At the r2SCAN+rVV10 level, C10H4O4Pb (space group P-1) shows a mean Bader charge (H) of 0.12 e. At the r2SCAN+U level, CaNi2O10P2 (space group Fddd) shows a mean Bader charge (Ca) of 1.68 e, a mean Bader charge (Ni) of 1.45 e, a mean Bader charge (P) of 3.88 e and a mean Bader charge (O) of -1.23 e. At the r2SCAN+rVV10 level, C13H11NS2 (space group P-1) shows a mean Bader charge (C) of 0.03 e and a mean Bader charge (H) of 0.06 e. At the r2SCAN meta-GGA level, Ca5Ge2Sb (space group I4/mcm) shows a mean Bader charge (Ca) of 1.31 e, a mean Bader charge (Ge) of -1.97 e and a mean Bader charge (Sb) of -2.27 e.